Computed values

The band of the bend of SiH bonded to Ge and two Si (2 modes per cell) at the reacting site after the step Si2H6(g) → Si2H5* + H* (at the two atoms of one dimer (bare Si and bare Ge)) on clean Si(001)-2×1 (2.4 nm² cell) was studied in DFT (PBEsol) (remark: not checked against measurements; the product may have lower forms), where its IR band intensity per simulation cell (electric field along the surface normal) equals 0.3 km/mol.

Within DFT (PBEsol), the band of the Si-O stretch of O bonded to two Si (mixed with the O-Si stretch of SiH3 bonded to O; one mode per cell) at the reacting site after the step O-H* + SiH3(NiPr2) → O-SiH3* + HNiPr2 on amorphous SiO2 with 4.1 OH per nm² (1.5 nm² cell) (remark: not checked against measurements; one small patch, and a learned potential made the glass; the product may have lower forms) is found to have an IR band intensity per simulation cell (electric field along the surface normal) of 140 km/mol.